Simulation summary

* Cs2AuBi (Cmcm), temperature: 600, carriers: electrons, doping: 19: r2SCAN's bands with HSE06's correction to the gap (with spin-orbit coupling) theoretical band gap with spin-orbit coupling 1.48 eV
* CuBSe2 (P-4m2), temperature: 300, carriers: holes, doping: 19: r2SCAN's bands with HSE06's correction to the gap (with spin-orbit coupling) theoretical band gap with spin-orbit coupling 1.27 eV
* KSbBr4 (Pnna), gap: HSE06, wavelength: 589, thickness: 500: HSE06 (with r2SCAN's spin-orbit coupling added) theoretical band gap with spin-orbit coupling 3.41 eV, theoretical excess of the least direct gap over the band gap with spin-orbit coupling 0.04 eV
* ordered CuI0.5Br0.5 (P-4m2), temperature: 300, carriers: holes, doping: 19: derived from HSE06 and from r2SCAN's bands with HSE06's correction to the gap (with spin-orbit coupling) theoretical band gap with spin-orbit coupling 2.24 eV